* Ti2PdAg (P4/mmm): DFT (r2SCAN) (remark: without LO-TO splitting) highest-frequency Γ mode without LO–TO splitting 230 cm⁻¹
* ordered LuW0.5Mo0.5 (P4mm), at the lattice parameters of Sc2WMo: DFT-PBEsol bulk resistivity at room temperature 21 micro-ohm cm
* BaMgIn2 (Fm-3m): PET-OMAD-S (machine-learned potential) polycrystalline longitudinal elastic wave velocity v_l 2.890 km s⁻¹, transverse wave speed c_T in a polycrystalline solid 1.276 km s⁻¹, θ_D from the mean sound velocity 140.4 K
* CaZn3S2Se2 (R3m): hybrid DFT (HSE06) average electron effective mass 0.19 mₑ
* ordered InAs0.8P0.2 (Imm2): MACE-MPA-0 (machine-learned potential) cell volume per atom 29 Å³/atom
* Cd4S2SeTe (P3m1): BEEF-vdW G_VRH 13.65 GPa, VRH Young's modulus 36.93 GPa, C11 60.33 GPa, C12 35.05 GPa, C13 28.52 GPa, C33 70.96 GPa
* ScCo2ZnGe2 (P-3m1): DFT (r2SCAN) cell volume per atom 14 Å³/atom
* 312 MAX phase Ti3C2Ge, -0.8% isotropic strain within the (0001) plane: hybrid DFT (HSE06) theoretical E_gap 0.0 eV [measured: unstrained Ti3C2Ge (MAX phase, P63/mmc): band gap = 0 eV (a metal, no gap)]
* CdZnSeTe (Pmm2): DFT (r2SCAN) d_max from Cd to its first coordination shell 2.801 Å
* TaCo2B2 (Fmmm): hybrid DFT (HSE06) theoretical E_gap 0.0 eV
* Mg3Zn3SiO8 (C2/m): DD-RSH-CAM theoretical E_g^dir 6.223 eV
* In4GaP4Sb (Imm2), at 4.5 GPa: r2SCAN+SOC cell volume per atom 25 Å³/atom
* Cs2NaTa3O9 (P-3m1): DD-r2SCANH theoretical E_gap 3.8 eV
* Na2PbS2 (P-3m1): PET-MAD-S 1.6 (machine-learned potential) C44 26.12 GPa, Poisson's ratio from the Hill-averaged bulk and shear moduli 0.280, polycrystalline longitudinal elastic wave velocity v_l 3.956 km s⁻¹, transverse wave speed c_T in a polycrystalline solid 2.187 km s⁻¹, θ_D from the mean sound velocity 250.0 K
* LaRu2SiAs (I4mm), at 6 GPa: rev-vdW-DF2 cell volume per atom 18 Å³/atom
* TaWRu4Pt2 (I4/mmm): optPBE-vdW DOS within ~0.2 eV of E_F 0.609 states/eV per atom, G_VRH 173.1 GPa, VRH Young's modulus 432.7 GPa, C11 528.5 GPa, C12 120.1 GPa, C13 217.1 GPa